First-principles data

At the HSE06 hybrid DFT level, Al on Ti's site next to Mg on Ti's site in rutile TiO2 (P42/mnm) (remark: sensitive to the host's soft mode; the host may rearrange around Al_Ti–Mg_Ti(+1)) shows an ε(1+/0) − Ev of 0.31 eV and an Ec − ε(1+/0) of 3.07 eV.
According to r2SCAN+rVV10, the (100) facet of Cd4Se3Te (Pmm2) (top layer Cd2Se2, then Cd2TeSe, from the bulk band edges) has a valence band maximum below the vacuum level of 5.67 eV.
At the r2SCAN meta-GGA level, the (0001) facet of AlB2-type BaGa2 (top layer half a plane of Ba, then 2 Ga) shows a γ_surf of 0.85 J/m².
According to r2SCAN+rVV10 with HSE06 band edges, a H interstitial in Bi2OS2 (P4/nmm) has an ε(1+/0) − Ev of 1.28 eV and an Ec − ε(1+/0) of 0.00 eV.
At the r2SCAN meta-GGA level, the (101) facet of LaLi2O7Ta2 (I4/mmm) (top layer half a plane of La, then O) shows a surface relaxation Δz of the outer La atoms (relative to the slab center, outward positive) of -0.28 angstrom.
According to r2SCAN+U, the (110) surface of Ta2VO6 (P42/mnm) (ending in 2 O over O) has a γ_surf of 1.23 J/m².
According to r2SCAN+rVV10 with HSE06 band edges, H vacancy in C11H13ClN2O2 (P21) (site 2a at 0.18 0.02 0.57) (remark: further charges may be stable) has an ε(0/1-) − Ev of 1.68 eV and an Ec − ε(0/1-) of 2.49 eV.
At the r2SCAN meta-GGA level, the (110) facet of hexagonal tungsten bronze-type AlF3 (top layer half a plane of Al2F2, then 4 F, from the bulk band edges) shows a valence band maximum below the vacuum level of 11.73 eV.